Crystal & Symmetry & Method & Result \\
\hline
Fe4Ta3TiSb4 & P-43m, #215 & r²SCAN & shear elastic modulus 89 GPa; Young's modulus of elasticity 228 GPa \\
SnO2(110) on an In2Ge2O7(010) substrate & - & r2SCAN+rVV10 & W_sep 1.19 J/m2; shortest film–substrate distance 2.03 Å; interface dipole potential 0.602 eV \\